Q: What does PBEsol give for the band of the Ge-Cl stretch of Cl bonded to Ge (one mode per cell) at the reacting site before the step H(g) + Cl* → HCl(g) (at a surface Ge atom next to Si) on Cl-terminated Si(001)-(2×1) (2.4 nm² cell) (remark: not checked against measurements)?
A: The IR intensity per cell with the field normal to the surface is 7.7 km/mol.